Within DFT (PBEsol), olivine LiFePO4 (biaxial ε∥ = -1%, (001) plane) (remark: not the ground state) is found to have a longest distance from P to its first shell of neighbours of 1.568 Å and a strain normal to the (001) plane of 0.677 %.
Within DFT (PBE), Ga3AlP3As (space group Amm2, No. 38) (under uniaxial strain of -1.2% in the [100] direction) is found to have a longest distance from P to its first shell of neighbours of 2.411 Å and a mean transverse strain of 0.265 %.
Within DFT (PBEsol), sarcopside-type Ni3P2O8 (external pressure of 9 GPa) is found to have a longest distance from P to its first shell of neighbours of 1.600 Å and a change in volume of -6.764 %.
Within DFT (PBEsol), yavapaiite-type BaMoP2O8 (biaxial ε∥ = -1%, (001) plane) is found to have a longest distance from P to its first shell of neighbours of 1.559 Å and a strain normal to the (001) plane of 0.841 %.